First-principles data

formula & functional & valence offset (film less substrate) [eV] & conduction offset (film less substrate) [eV] \\
\hline
AlGa$_3$N$_4$(010) [wurtzite (11-20)] on a ZnGa$_2$S$_4$(100) substrate & r2SCAN+rVV10 with HSE06 band edges & 1.79 & 1.95 \\